First-principles data

RbCs2Cl3 in No. 164 by r2SCAN → lowest optical phonon at the zone centre (negative if imaginary) 43.00 cm⁻¹
NbIr3 in Pm-3m, +1.5% biaxial strain in the (001) plane by r2SCAN → lowest optical phonon at the zone centre (negative if imaginary) 123.2 cm⁻¹
AgTi3N in No. 194 by PET-OMat-S (machine-learned potential) → lowest optical phonon at the zone centre (negative if imaginary) 42.06 cm⁻¹
Ba2Br5 in Ibam by PET-MAD-S 1.6 (machine-learned potential) → lowest optical phonon at the zone centre (negative if imaginary) 42.76 cm⁻¹
SnAgPdZr in No. 216 by r2SCAN → lowest optical phonon at the zone centre (negative if imaginary) 94.02 cm⁻¹
ordered NaKS0.5Se0.5 in No. 99 by PBEsol (remark: doubtful: two programs disagree under PBEsol) → lowest optical phonon at the zone centre (negative if imaginary) -59.97 cm⁻¹
MnSn3O in No. 221 by MACE-MPA-0 (machine-learned potential) → lowest optical phonon at the zone centre (negative if imaginary) 57.51 cm⁻¹
SrAuZn2Sn in I4mm by r2SCAN → lowest optical phonon at the zone centre (negative if imaginary) 41.72 cm⁻¹
NbTiSi3C5 in No. 156 by r2SCAN → lowest optical phonon at the zone centre (negative if imaginary) 53.79 cm⁻¹
Cu4NbMg in No. 216 by PBEsol → lowest optical phonon at the zone centre (negative if imaginary) 97.72 cm⁻¹, electron-phonon coupling constant λ 0.397, electrons' mean free path at 300 K 3.670 nm
Hg2MgZn3S6 in Cm, +2.25% shear strain between [001] and [010] by PBEsol → lowest optical phonon at the zone centre (negative if imaginary) 20.00 cm⁻¹
TiS in P63/mmc, -0.8% biaxial strain in the (10-10) plane by HISS → lowest optical phonon at the zone centre (negative if imaginary) 266.9 cm⁻¹
ZrHf3CN3 in No. 221, +1.6% biaxial strain in the (110) plane, other dimensions held by PBEsol → lowest optical phonon at the zone centre (negative if imaginary) 143.5 cm⁻¹
Co2Pt8ZnCd in I4/mmm, at 15 GPa by r2SCAN → lowest optical phonon at the zone centre (negative if imaginary) 12.61 cm⁻¹
Y2BaS3 in No. 164 by PBEsol → lowest optical phonon at the zone centre (negative if imaginary) 91.26 cm⁻¹, resistivity from phonons at 300 K (in the basal plane) 22.36 μΩ cm, resistivity from phonons at 300 K (along c) 28.68 μΩ cm, electron-phonon coupling constant λ 0.377, electrons' mean free path at 300 K 7.721 nm
Ti3W2V in P4/mmm by PBEsol (remark: not the ground state; doubtful) → lowest optical phonon at the zone centre (negative if imaginary) 60.92 cm⁻¹
BiNaSSe in No. 160 by r2SCAN → lowest optical phonon at the zone centre (negative if imaginary) 70.19 cm⁻¹, mean lattice thermal conductivity at 300 K 1.378 W/(m K), lattice thermal conductivity across the c axis at 300 K 1.667 W/(m K), lattice thermal conductivity along the c axis at 300 K 0.799 W/(m K), mean lattice thermal conductivity at 300 K with a single isotope of each element 1.380 W/(m K)
Zn3Cu2Ta in No. 123 by PBEsol → lowest optical phonon at the zone centre (negative if imaginary) 92.69 cm⁻¹, resistivity from phonons at 300 K (in the basal plane) 9.962 μΩ cm, resistivity from phonons at 300 K (along c) 18.52 μΩ cm, electron-phonon coupling constant λ 0.399, electrons' mean free path at 300 K 9.033 nm
ordered In0.25Al0.75P0.75As0.25 in No. 156 by MACE-MPA-0 (machine-learned potential) → lowest optical phonon at the zone centre (negative if imaginary) 56.80 cm⁻¹
WTaGeSi3 in No. 99 by PBEsol → lowest optical phonon at the zone centre (negative if imaginary) 136.5 cm⁻¹
NiPdZrSi2 in No. 119 by HISS → lowest optical phonon at the zone centre (negative if imaginary) 108.2 cm⁻¹
RbAg3Te2 in P-3m1, +0.8% biaxial strain in the (0001) plane by r2SCAN → lowest optical phonon at the zone centre (negative if imaginary) 36.28 cm⁻¹, mean electronic relative permittivity 5.076, long-wavelength refractive index (mean over directions) 2.253, birefringence (extraordinary less ordinary index) -0.137
MgAgRbCl4 in No. 107, on the lattice of RbKMgCl4 by PBEsol → lowest optical phonon at the zone centre (negative if imaginary) -76.30 cm⁻¹, mean electronic relative permittivity 3.103, long-wavelength refractive index (mean over directions) 1.762, birefringence (extraordinary less ordinary index) 0.048
ordered Ga0.75Al0.25As in No. 156 by r2SCAN → lowest optical phonon at the zone centre (negative if imaginary) 52.24 cm⁻¹
CdZnCuMgSe4 in No. 82, at 2 GPa by PET-OMAD-S (machine-learned potential) → lowest optical phonon at the zone centre (negative if imaginary) 58.11 cm⁻¹
Mg2SeTe in R3m by r2SCAN → lowest optical phonon at the zone centre (negative if imaginary) 50.03 cm⁻¹, mean lattice thermal conductivity at 300 K 13.45 W/(m K), lattice thermal conductivity across the c axis at 300 K 14.52 W/(m K), lattice thermal conductivity along the c axis at 300 K 11.32 W/(m K), mean lattice thermal conductivity at 300 K with a single isotope of each element 14.29 W/(m K)
TaPt in P4/nmm, +1.5% biaxial strain in the (100) plane by HSE06 → lowest optical phonon at the zone centre (negative if imaginary) 113.8 cm⁻¹
AlCo2Ta in No. 225 by SevenNet-0 (machine-learned potential) → lowest optical phonon at the zone centre (negative if imaginary) 57.25 cm⁻¹
TlKI2 in No. 160, +3% uniaxial strain along [11-20] by SG4 → lowest optical phonon at the zone centre (negative if imaginary) 38.58 cm⁻¹, mean electronic relative permittivity 4.034, long-wavelength refractive index (mean over directions) 2.009
Mg2HgBe2S5 in I-4m2, at 1.5 GPa by r2SCAN → lowest optical phonon at the zone centre (negative if imaginary) 33.06 cm⁻¹, mean electronic relative permittivity 4.982, long-wavelength refractive index (mean over directions) 2.232, birefringence (extraordinary less ordinary index) -0.017
AgGeSb in No. 186 by LDA → lowest optical phonon at the zone centre (negative if imaginary) 41.46 cm⁻¹
Ca2SrO3 in No. 71 by rigid-ion Morse (force field) → lowest optical phonon at the zone centre (negative if imaginary) -129.5 cm⁻¹